LAK on r²SCAN geometries run on amorphous In-Ga oxide (In:Ga = 1:5), Ga atom (bonded to 5 O at 1.89 to 1.97 Å), defect-free, quenched sample 4 (remark: such values missed their lab check; a learned potential made the glass) finished: C_Q(⁷¹Ga) = 19.9 MHz
r2SCAN run on amorphous In-Ga-Zn-O (In:Ga:Zn = 2:3:1), Ga atom (with a share of the trapped electrons; neighbours O at 1.88, 1.90 and 1.95 Å; nearest metal In at 2.63 Å; 1.7 Å from the defect) at an O vacancy (charge 0; the missing O was bonded to 1 In, 2 Ga and 1 Zn; nearest metals In at 1.6 Å, Ga at 1.7 Å, Ga at 2.3 Å, Zn at 2.8 Å and Ga at 3.4 Å) (remark: such values missed their lab check; a learned potential made the glass) finished: C_Q(⁷¹Ga) = -13.1 MHz, η_Q = 0.41
r2SCAN run on amorphous In-Ga-Zn-O (In:Ga:Zn = 1:4:1), Ga atom (bonded to 4 O; to 5 O without the defect; 2.73 Å from the defect) at interstitial H (charge +1; as a hydroxyl; nearest metals Ga at 2.3 Å, Zn at 2.4 Å, Zn at 2.4 Å, Ga at 2.7 Å and Ga at 3.0 Å) (remark: such values missed their lab check; a learned potential made the glass) finished: C_Q(⁷¹Ga) = 26.4 MHz, η_Q = 0.46
r2SCAN run on amorphous gallium-zinc oxide (5:1 Ga:Zn), Ga atom (bonded to 4 O; 3.88 Å from the defect) at an O vacancy (charge +2; the missing O was bonded to 3 Ga; nearest metals Ga at 2.2 Å, Ga at 2.4 Å, Ga at 2.5 Å, Ga at 2.5 Å and Ga at 2.8 Å) (remark: such values missed their lab check; a learned potential made the glass; includes a lasting rearrangement of the glass) finished: C_Q(⁷¹Ga) = -24.8 MHz, η_Q = 0.20
HSE06 on r²SCAN geometries run on Ga2O3 in the amorphous state, Ga atom (bonded to 5 O; 3.65 Å from the defect) at an O vacancy holding one H (charge +1; as H on metal; the missing O was bonded to 3 Ga; nearest metals Ga at 1.7 Å, Ga at 1.9 Å, Ga at 2.8 Å, Ga at 2.9 Å and Ga at 3.2 Å) (remark: such values missed their lab check; a learned potential made the glass) finished: C_Q(⁷¹Ga) = -14.2 MHz
HSE06 on r²SCAN geometries run on amorphous gallium-zinc oxide (2:1 Ga:Zn), Ga atom (bonded to 4 O; 3.18 Å from the defect) at interstitial H (charge -1; as a hydroxyl; nearest metals Ga at 2.4 Å, Zn at 2.5 Å, Zn at 2.7 Å, Ga at 3.2 Å and Ga at 3.2 Å) (remark: such values missed their lab check; a learned potential made the glass; metals trap two of the electrons) finished: C_Q(⁷¹Ga) = -16.2 MHz
HSE06 on r²SCAN geometries run on amorphous indium-gallium oxide (1:2 In:Ga), Ga atom (bonded to 4 O; 3.63 Å from the defect) at interstitial H (charge -1; as a hydroxyl; nearest metals Ga at 2.4 Å, In at 2.7 Å, Ga at 2.8 Å, Ga at 3.1 Å and Ga at 3.2 Å) (remark: such values missed their lab check; a learned potential made the glass; metals trap two of the electrons, and in HSE06 such forms are almost never as stable as charge +1; includes a lasting rearrangement of the glass) finished: C_Q(⁷¹Ga) = -20.8 MHz